First-principles data

Within HSE06, interstitial O (O(i)) in polar orthorhombic hafnium(IV) oxide (#29) (net spin 1 μB at charge +1 and 0 μB at charge 0) (remark: one charge is never the lowest (negative U); such values missed their lab check) is found to have a FWHM at 0 K of the luminescence from electron capture by a centre of charge +1 of 0.56 eV.

A defect pair of substitutional As and the vacancy (AsC–VC) in cubic diamond (carbon) (net spin 1 μB at charge 0 and 0 μB at charge -1) was studied in HSE06 (remark: such values missed their lab check), where its FWHM at 0 K of the luminescence from electron capture by a centre of charge 0 equals 0.23 eV and its PL FWHM (0 K, hole capture, initial charge -1) equals 0.22 eV.

Within r2SCAN, a defect pair of substitutional Ga and interstitial Cr (Ga(Si)–Cr(i)) in elemental silicon (net spin 4 μB at charge +1 and 5 μB at charge 0) (remark: such values missed their lab check) is found to have a FWHM at 0 K of the luminescence from electron capture by a centre of charge +1 of 0.08 eV.

A C vacancy (VC) in 3C-carborundum (#216) (net spin 0 μB at charge +2 and 1 μB at charge +1) was studied in HISS (remark: such values missed their lab check), where its PL FWHM (0 K, hole capture, initial charge +1) equals 0.45 eV.

In-site Mn (MnIn) in indium monophosphide (net spin 4 μB at charge 0 and 5 μB at charge -1) was studied in HSE06 (remark: depends on the cell's size; such values missed their lab check), where its FWHM at 0 K of the luminescence from electron capture by a centre of charge 0 equals 0.10 eV.

Within HISS, interstitial O in HfZrO4 (Pc) (net spin 1 μB at charge +1 and 0 μB at charge 0) (remark: one charge is never the lowest (negative U); such values missed their lab check) is found to have a FWHM at 0 K of the luminescence from electron capture by a centre of charge +1 of 0.61 eV.

Within HISS, O-site P (PO) in monoclinic gallium sesquioxide (on the O site with 3 Ga neighbours at a mean 1.91 Å, net spin 1 μB at charge 0 and 0 μB at charge -1) (remark: one charge is never the lowest (negative U); the host also self-traps holes; such values missed their lab check) is found to have a PL FWHM (0 K, hole capture, initial charge -1) of 0.51 eV.

S on Zn's site in zinc-blende ZnS (F-43m) (net spin 0 μB at charge +2 and 1 μB at charge +1) was studied in DD-r²SCAN (remark: the spin is unsure; a lower electronic state was found; such values missed their lab check), where its FWHM at 0 K of the luminescence from electron capture by a centre of charge +2 equals 0.29 eV.

A defect pair of Ga-site Cd and Ga-site Cd (CdGa–CdGa) in gallium mononitride (net spin 1 μB at charge -1 and 0 μB at charge -2) was studied in r2SCAN (remark: the pair isn't bound at some charges; such values missed their lab check), where its FWHM at 0 K of the luminescence from electron capture by a centre of charge -1 equals 0.33 eV and its PL FWHM (0 K, hole capture, initial charge -2) equals 0.30 eV.

Within HISS, an Y vacancy (VY) in cubic yttrium sesquioxide (#206) (on the Y site with 6 O neighbours at a mean 2.28 Å, net spin 1 μB at charge -2 and 0 μB at charge -3) (remark: one charge is never the lowest (negative U); the host also self-traps holes; such values missed their lab check) is found to have a PL FWHM (0 K, hole capture, initial charge -3) of 0.55 eV.

A defect pair of As-site Si and an As vacancy (SiAs–VAs) in gallium monoarsenide (net spin 0 μB at charge 0 and 1 μB at charge -1) was studied in HSE06 (remark: one charge is never the lowest (negative U); such values missed their lab check), where its PL FWHM (0 K, hole capture, initial charge -1) equals 0.13 eV.

Within r2SCAN, B-site Ti (TiB) in cubic boron monoarsenide (#216) (net spin 0 μB at charge +1 and 1 μB at charge 0, in a metastable form at charge +1) (remark: such values missed their lab check) is found to have a FWHM at 0 K of the luminescence from electron capture by a centre of charge +1 of 0.08 eV and a PL FWHM (0 K, hole capture, initial charge 0) of 0.08 eV.

Interstitial Al (Al(i)) in α-aluminum(III) oxide (#167) (net spin 1 μB at charge +2 and 0 μB at charge +1) was studied in DD-r²SCAN (remark: one charge is never the lowest (negative U); such values missed their lab check), where its PL FWHM (0 K, hole capture, initial charge +1) equals 0.86 eV.

A defect pair of Al-site Si and a N vacancy (SiAl–VN) in aluminium nitride (net spin 1 μB at charge +3 and 0 μB at charge +2, in a metastable form at charge +3) was studied in HSE06 (remark: one charge is never the lowest (negative U); the pair isn't bound at some charges; such values missed their lab check), where its FWHM at 0 K of the luminescence from electron capture by a centre of charge +3 equals 0.54 eV.

Within DD-r²SCAN, a defect pair of an In vacancy and an O vacancy (VIn–VO) in bixbyite diindium trioxide (#206) (on the In site with 6 O neighbours at a mean 2.19 Å, net spin 1 μB at charge 0 and 0 μB at charge -1) (remark: one charge is never the lowest (negative U); the host also self-traps holes; such values missed their lab check) is found to have a PL FWHM (0 K, hole capture, initial charge -1) of 0.45 eV.

Au on Zr's site in monoclinic ZrO2 (P21/c) (net spin 1 μB at charge -2 and 0 μB at charge -3, in a metastable form at charge -3) was studied in DD-r²SCAN (remark: such values missed their lab check), where its FWHM at 0 K of the luminescence from electron capture by a centre of charge -2 equals 0.46 eV.

A defect pair of Ga-site Al and a Ga vacancy (AlGa–VGa) in indium gallium zinc oxide (#10) (with its cations ordered, net spin 0 μB at charge -1 and 1 μB at charge -2, in a metastable form at charge -1) was studied in DD-r²SCAN (remark: one charge is never the lowest (negative U); a lower electronic state was found; such values missed their lab check), where its FWHM at 0 K of the luminescence from electron capture by a centre of charge -1 equals 0.40 eV.

A defect pair of N-site C and interstitial H (C(N)–H(i)) in β-trisilicon tetranitride (on the N site with 3 Si neighbours at a mean 1.74 Å, net spin 1 μB at charge -1 and 0 μB at charge -2, in a metastable form at charge -2) was studied in HSE06 (remark: one charge is never the lowest (negative U); the pair isn't bound at some charges; such values missed their lab check), where its PL FWHM (0 K, hole capture, initial charge -2) equals 0.78 eV.

Within HSE06, Ti-site Ir (IrTi) in rutile titanium(IV) oxide (net spin 2 μB at charge +3 and 3 μB at charge +2) (remark: the spin is unsure; depends on the cell's size; such values missed their lab check) is found to have a FWHM at 0 K of the luminescence from electron capture by a centre of charge +3 of 0.47 eV.

A defect pair of O-site S and an O vacancy (SO–VO) in zinc monoxide (net spin 1 μB at charge +1 and 0 μB at charge 0) was studied in HISS (remark: one charge is never the lowest (negative U); such values missed their lab check), where its PL FWHM (0 K, hole capture, initial charge 0) equals 0.41 eV.

Within r2SCAN, a S vacancy (VS) in 2H-tungsten(IV) sulfide (net spin 0 μB at charge 0 and 1 μB at charge -1) (remark: such values missed their lab check) is found to have a PL FWHM (0 K, hole capture, initial charge -1) of 0.09 eV.